DFT results

| formula | case | functional | remark | result |
|---|---|---|---|---|
| cyclo[C(CHCHO)CHCHCHCH]_ads → cyclo[C(CHCH)CHCHCHCH]_ads + O_ads at the rhodium (100) surface | - | harmonic transition-state theory on rev-vdW-DF2 | this method missed its lab check on barriers | lg(k_fwd/s⁻¹) at 200 °C -0.6; lg(k_fwd/s⁻¹) at 300 °C 1.7; lg(k_fwd/s⁻¹) at 400 °C 3.4; common logarithm of the rate constant of the back reaction in s⁻¹ per site, at 300 °C and unit coverages 0.9; log₁₀ of the surface reaction probability per collision from the gas phase at 300 °C 0.0 |
| Cl-covered Ge(110) | reaction AsH3(g) + Cl* → AsH2* + HCl(g) (exchange with a surface group; the two bonds swap partners) at a surface Ge atom, 1.36 nm² cell | HSE06-D3(BJ)//r²SCAN+rVV10 | not checked against measurements; includes the strain of a crowded layer | ΔE‡ (from the adsorbed state) 2.02 eV; transition-state energy relative to the separated reactants 1.82 eV; activation energy of the reverse reaction starting from the adsorbed products 2.28 eV; overall energy barrier including desorption (largest rise from any state to a later one) 2.02 eV |
| (Si,Ce)-codoped Hf₀.₅Zr₀.₅O₂ in the non-polar Pbcn phase, with Si on 3.12% and Ce on 3.12% of cation sites | fully relaxed, single Hf₁₅Zr₁₅SiCeO₆₄ SQS | DFT (r2SCAN) | not checked against measurements | smallest pseudocubic lattice constant 4.946 Å; intermediate pseudo-cubic cell parameter 5.208 Å; longest pseudocubic lattice parameter 5.697 Å |
| rutile TiO₂ | zinc-on-titanium substitution, net magnetization 1 μB (q = -1), 0 μB (q = -2) | HISS | one charge is never the lowest (negative U); depends on the cell's size; such values missed their lab check | effective vibrational quantum ħΩ at charge -1 along the generalized coordinate Q between charge states -1 and -2 36 meV; structural relaxation energy of the q = -2 state from the atomic positions of the q = -1 state 1.67 eV; mean number of phonons emitted (Huang–Rhys factor) on relaxing in charge state -2 from the charge -1 geometry 39; effective vibrational quantum ħΩ at charge -2 along the generalized coordinate Q between charge states -1 and -2 39 meV; full width at half maximum of the emission band at 0 K for electron capture at charge -1 0.60 eV |